Calculated properties

BEEF-vdW run on CaTbAl4 in F-43m, H interstitial (remark: 4f moments left out) finished: binding energy of one added H atom = -0.22 eV, volume that one added H atom takes up = 3.2 Å³, change of the cell's net moment with one H atom added = 0.00 μB
r2SCAN meta-GGA run on L12 scandium trialuminide in Pm-3m, H interstitial finished: binding energy of one added H atom = -0.73 eV, volume that one added H atom takes up = 4.1 Å³, change of the cell's net moment with one H atom added = 0.00 μB
r2SCAN meta-GGA run on TaWSi4 in P6_422, H interstitial finished: binding energy of one added H atom = -1.33 eV, volume that one added H atom takes up = 2.4 Å³, change of the cell's net moment with one H atom added = 0.00 μB
r2SCAN meta-GGA run on LaY2Cu4 in Immm, H interstitial finished: binding energy of one added H atom = 0.90 eV, volume that one added H atom takes up = 0.2 Å³, change of the cell's net moment with one H atom added = 0.00 μB
r2SCAN meta-GGA run on NdCoSi3 in I4mm, interstitial H (remark: 4f moments left out) finished: binding energy of one added H atom = -0.53 eV, volume that one added H atom takes up = 3.2 Å³, change of the cell's net moment with one H atom added = 0.00 μB
r2SCAN meta-GGA run on LaPrAl4 in F-43m, H interstitial (remark: 4f moments left out) finished: binding energy of one added H atom = -0.13 eV, volume that one added H atom takes up = 3.2 Å³, change of the cell's net moment with one H atom added = 0.00 μB
r2SCAN meta-GGA run on Sr3Ca3IrPt2 in P-62m, H interstitial finished: binding energy of one added H atom = 0.82 eV, volume that one added H atom takes up = 1.9 Å³, change of the cell's net moment with one H atom added = 0.00 μB
r2SCAN meta-GGA run on Sr3GdAl8 in R3m, H interstitial finished: binding energy of one added H atom = -0.02 eV, volume that one added H atom takes up = 3.2 Å³, change of the cell's net moment with one H atom added = 0.02 μB
r2SCAN meta-GGA run on cubic Laves phase LaAl2 in Fd-3m, interstitial H finished: binding energy of one added H atom = -0.13 eV, volume that one added H atom takes up = 2.9 Å³, change of the cell's net moment with one H atom added = 0.00 μB
r2SCAN meta-GGA run on Sc3Pd in Pnma, H interstitial finished: binding energy of one added H atom = 0.81 eV, volume that one added H atom takes up = 7.1 Å³, change of the cell's net moment with one H atom added = 1.89 μB
r2SCAN meta-GGA run on HoRuGa3 in Pm-3m, H interstitial (remark: 4f moments left out) finished: binding energy of one added H atom = -0.19 eV, volume that one added H atom takes up = 3.1 Å³, change of the cell's net moment with one H atom added = 0.00 μB
r2SCAN meta-GGA run on Y2Ni2Sn in Immm, H interstitial finished: binding energy of one added H atom = 0.54 eV, volume that one added H atom takes up = 3.1 Å³, change of the cell's net moment with one H atom added = 0.00 μB
r2SCAN meta-GGA run on LaIr2B2C in I4/mmm, H interstitial finished: binding energy of one added H atom = -0.14 eV, volume that one added H atom takes up = 2.3 Å³, change of the cell's net moment with one H atom added = 0.00 μB
r2SCAN meta-GGA run on YNi4Ga2 in P42/mnm, interstitial H finished: binding energy of one added H atom = 0.17 eV, volume that one added H atom takes up = 1.9 Å³, change of the cell's net moment with one H atom added = 0.00 μB
r2SCAN meta-GGA run on TmNi2Si2 in I4/mmm, H interstitial (remark: 4f moments left out) finished: binding energy of one added H atom = -0.36 eV, volume that one added H atom takes up = 2.0 Å³, change of the cell's net moment with one H atom added = 0.00 μB
r2SCAN meta-GGA run on YNbSi in P4/nmm, H interstitial finished: binding energy of one added H atom = 0.93 eV, volume that one added H atom takes up = 0.8 Å³, change of the cell's net moment with one H atom added = -0.94 μB
r2SCAN meta-GGA run on Sc2MgZrAs4 in R3m, interstitial H finished: binding energy of one added H atom = -0.49 eV, volume that one added H atom takes up = 2.0 Å³, change of the cell's net moment with one H atom added = 0.00 μB
r2SCAN meta-GGA run on NbMoSi4 in P6_422, H interstitial finished: binding energy of one added H atom = -1.05 eV, volume that one added H atom takes up = 2.5 Å³, change of the cell's net moment with one H atom added = 0.00 μB
r2SCAN meta-GGA run on SmScPd in P-62m, interstitial H (remark: 4f moments left out) finished: binding energy of one added H atom = 0.85 eV, volume that one added H atom takes up = 0.5 Å³, change of the cell's net moment with one H atom added = -1.11 μB
r2SCAN meta-GGA run on PrMg2 in P4/nmm, H interstitial (remark: 4f moments left out) finished: binding energy of one added H atom = 0.63 eV, volume that one added H atom takes up = -3.1 Å³, change of the cell's net moment with one H atom added = -0.47 μB
r2SCAN meta-GGA run on La4Ni2CdSn in P2_1/m, H interstitial finished: binding energy of one added H atom = 0.82 eV, volume that one added H atom takes up = 2.4 Å³, change of the cell's net moment with one H atom added = 0.00 μB
r2SCAN meta-GGA run on ZrCoNiSi2 in P4/nmm, H interstitial finished: binding energy of one added H atom = -0.61 eV, volume that one added H atom takes up = 2.0 Å³, change of the cell's net moment with one H atom added = 0.00 μB
r2SCAN meta-GGA run on ThOsSi3 in I4mm, interstitial H finished: binding energy of one added H atom = -0.60 eV, volume that one added H atom takes up = 2.3 Å³, change of the cell's net moment with one H atom added = 0.00 μB
DFT (PBEsol) run on ThIr2Si2 in I4/mmm, H interstitial finished: binding energy of one added H atom = -0.45 eV, volume that one added H atom takes up = 1.9 Å³, change of the cell's net moment with one H atom added = 0.00 μB